DFT results

Formula	Space group	System	Theory	Remark	Result
monoclinic HfO2	-	boron substituting for hafnium, charge +3, B relaxed off-site like an interstitial beside a vacancy, free carriers not scattering phonons, 1e20 cm⁻³ defects, axes labelled so that a < b < c	r2SCAN + T-matrix and Boltzmann transport	this method missed its lab check on dopants that give free carriers; the defect's scattering is probably a little low; the host's anharmonic force constants fit less well than usual	lattice thermal conductivity along the a axis at room temperature 9.31 W/mK; lattice thermal conductivity along the b axis at room temperature 9.80 W/mK; lattice thermal conductivity κL along c* at room temperature 8.04 W/mK
β-Si3N4	P6_3/m, No. 176	iron interstitial, defect conc. 1E20/cm³, zero charge, 2 unpaired e⁻	PBEsol (partly with r2SCAN force constants) + T-matrix and Boltzmann transport	the same calculation in r2SCAN missed its lab check; leaves out scattering by the defect's spin or reorientation; may not be converged in the phonon mesh; this method makes the pure crystal's conductivity far too high; rough, as an atom is too loosely held to be harmonic	lattice thermal conductivity perpendicular to the c axis at room temperature 65.0 W/mK; c-axis lattice thermal conductivity κL at room temperature 158 W/mK
4H-SiC	-	palladium substituting for silicon, 4H phase, defect on the Si h site, charge state +2, without free-carrier scattering, orientationally averaged	HSE06 (partly with r2SCAN force constants) + T-matrix and Boltzmann transport	the same calculation in r2SCAN missed its lab check on dopants that give free carriers; the defect's scattering is probably a little low; rough, as it's largely extrapolated to long waves; from a small supercell, whose images affect the defect strongly	lattice thermal conductivity at room temperature for a defect concentration of 1 × 10²¹ cm⁻³ 57.7 W/mK
corundum-type Ga2O3	-	lanthanum substituting for gallium, neutral charge state, relaxed off-site La, orientation-averaged	r2SCAN + T-matrix and Boltzmann transport	this method missed its lab check; the change in the bonds probably reaches beyond the atoms calculated	lattice thermal conductivity at room temperature for a defect concentration of 1 × 10¹⁷ cm⁻³ 16.3 W/mK; lattice thermal conductivity at room temperature for a defect concentration of 1 × 10¹⁸ cm⁻³ 16.3 W/mK; 300 K lattice thermal conductivity at a defect density of 1E19 cm-3 15.9 W/mK; lattice thermal conductivity at room temperature for a defect concentration of 1 × 10²⁰ cm⁻³ 13.4 W/mK; lattice thermal conductivity at room temperature for a defect concentration of 1 × 10²¹ cm⁻³ 8.06 W/mK
InP	-	carbon interstitial, neutral defect with 2 unpaired electrons	r2SCAN + T-matrix and Boltzmann transport	this method missed its lab check; leaves out scattering by the defect's spin or reorientation; rough, as an atom is too loosely held to be harmonic	lattice thermal conductivity at room temperature for a defect concentration of 1 × 10¹⁷ cm⁻³ 63.4 W/mK; lattice thermal conductivity at room temperature for a defect concentration of 1 × 10¹⁸ cm⁻³ 58.3 W/mK; 300 K lattice thermal conductivity at a defect density of 1E19 cm-3 42.5 W/mK; lattice thermal conductivity at room temperature for a defect concentration of 1 × 10²⁰ cm⁻³ 22.9 W/mK; lattice thermal conductivity at room temperature for a defect concentration of 1 × 10²¹ cm⁻³ 10.5 W/mK
AlSb	-	carbon substituting for aluminum, charge state -1, free-carrier scattering neglected, defect concentration 1 × 10²⁰ cm⁻³	PBEsol (partly with r2SCAN force constants) + T-matrix and Boltzmann transport	the same calculation in r2SCAN missed its lab check on dopants that give free carriers; the defect's scattering is probably a little low; from a small supercell, whose images affect the defect strongly	κL (300 K, defect IFC perturbation only) 26.1 W/mK
InN	-	molybdenum substituting for indium, charge state +3, free-carrier scattering neglected, directionally averaged	PBEsol (partly with r2SCAN force constants) + T-matrix and Boltzmann transport	the same calculation in r2SCAN missed its lab check on dopants that give free carriers; the defect's scattering is probably a little low; the change in the bonds probably reaches beyond the atoms calculated; from a small supercell, whose images affect the defect strongly; the host's gap nearly or wholly closes in this functional	lattice thermal conductivity at room temperature for a defect concentration of 1 × 10¹⁷ cm⁻³ 112 W/mK; lattice thermal conductivity at room temperature for a defect concentration of 1 × 10¹⁸ cm⁻³ 109 W/mK; 300 K lattice thermal conductivity at a defect density of 1E19 cm-3 91.6 W/mK; lattice thermal conductivity at room temperature for a defect concentration of 1 × 10²⁰ cm⁻³ 50.3 W/mK; lattice thermal conductivity at room temperature for a defect concentration of 1 × 10²¹ cm⁻³ 19.3 W/mK
cubic In2O3	-	sodium substituting for indium, In(C2) site, q = -2, without phonon-carrier scattering, n_def = 1e20 cm⁻³	r2SCAN + T-matrix and Boltzmann transport	this method missed its lab check on dopants that give free carriers; the change in the bonds probably reaches beyond the atoms calculated	lattice thermal conductivity at room temperature with defect scattering from the mass difference only 12.9 W/mK
InAs	-	cadmium substituting for indium, charge state -1, free-carrier scattering neglected, defect concentration 1 × 10²⁰ cm⁻³	PBEsol (partly with r2SCAN force constants) + T-matrix and Boltzmann transport	the same calculation in r2SCAN missed its lab check on dopants that give free carriers; the host's gap nearly or wholly closes in this functional	lattice thermal conductivity at room temperature with defect scattering from the mass difference only 20.8 W/mK
GaInZnO4	R3m, No. 160	manganese substituting for zinc, ordered structure, charge state +3, 2 unpaired electrons, phonon-carrier scattering neglected, defect concentration 1×10²⁰ cm⁻³, directionally averaged	PBEsol (partly with r2SCAN force constants) + T-matrix and Boltzmann transport	the same calculation in r2SCAN missed its lab check on dopants that give free carriers; leaves out scattering by the defect's spin or reorientation; the real, disordered material conducts heat much less well	lattice thermal conductivity at room temperature with defect scattering from the mass difference only 22.6 W/mK
ZnTe	-	antimony substituting for tellurium, charge state -1, free-carrier scattering neglected, defect concentration 1 × 10²⁰ cm⁻³	HSE06 (partly with r2SCAN force constants) + T-matrix and Boltzmann transport	the same calculation in r2SCAN missed its lab check on dopants that give free carriers; the change in the bonds probably reaches beyond the atoms calculated	lattice thermal conductivity at room temperature with defect scattering from the mass difference only 17.9 W/mK
ZnO	-	iron interstitial, charge state +2, 4 unpaired electrons, free-carrier scattering neglected, directionally averaged	r2SCAN + T-matrix and Boltzmann transport	this method missed its lab check on dopants that give free carriers; the defect's scattering is probably a little low; leaves out scattering by the defect's spin or reorientation	lattice thermal conductivity at room temperature for a defect concentration of 1 × 10¹⁷ cm⁻³ 48.0 W/mK; lattice thermal conductivity at room temperature for a defect concentration of 1 × 10¹⁸ cm⁻³ 47.4 W/mK; 300 K lattice thermal conductivity at a defect density of 1E19 cm-3 42.9 W/mK; lattice thermal conductivity at room temperature for a defect concentration of 1 × 10²⁰ cm⁻³ 26.5 W/mK; lattice thermal conductivity at room temperature for a defect concentration of 1 × 10²¹ cm⁻³ 9.92 W/mK
Ge	-	manganese substitutional, neutral defect with 3 unpaired electrons	HSE06 (partly with r2SCAN force constants) + T-matrix and Boltzmann transport	the same calculation in r2SCAN missed its lab check; leaves out scattering by the defect's spin or reorientation; from a small supercell, whose images affect the defect strongly	lattice thermal conductivity at room temperature for a defect concentration of 1 × 10¹⁷ cm⁻³ 66.2 W/mK; lattice thermal conductivity at room temperature for a defect concentration of 1 × 10¹⁸ cm⁻³ 64.3 W/mK; 300 K lattice thermal conductivity at a defect density of 1E19 cm-3 53.8 W/mK; lattice thermal conductivity at room temperature for a defect concentration of 1 × 10²⁰ cm⁻³ 30.8 W/mK; lattice thermal conductivity at room temperature for a defect concentration of 1 × 10²¹ cm⁻³ 11.2 W/mK
α-Al2O3	-	nickel interstitial, with 1 × 10²⁰ cm⁻³ of charge-neutral defects	HSE06 (partly with r2SCAN force constants) + T-matrix and Boltzmann transport	the same calculation in r2SCAN missed its lab check	lattice thermal conductivity perpendicular to the c axis at room temperature 23.7 W/mK; c-axis lattice thermal conductivity κL at room temperature 25.7 W/mK
diamond (C)	-	zinc substitutional, defect conc. 1E20/cm³, zero charge, 2 unpaired e⁻	PBEsol (partly with r2SCAN force constants) + T-matrix and Boltzmann transport	the same calculation in r2SCAN missed its lab check; leaves out scattering by the defect's spin or reorientation; rough, as its spin state depends on the k-points	lattice thermal conductivity at room temperature with defect scattering from the mass difference only 636 W/mK; κL (300 K, defect IFC perturbation only) 311 W/mK
MgO	-	lead substituting for magnesium, charge state +2, free-carrier scattering neglected, defect concentration 1 × 10²⁰ cm⁻³	r2SCAN + T-matrix and Boltzmann transport	this method missed its lab check on dopants that give free carriers; the defect's scattering is probably a little low	κ_lat at room temperature with boundary scattering (L = 20 nm) 15.5 W/mK; κ_lat at room temperature with boundary scattering (L = 100 nm) 22.6 W/mK; κ_lat at room temperature with boundary scattering (L = 1000 nm) 28.2 W/mK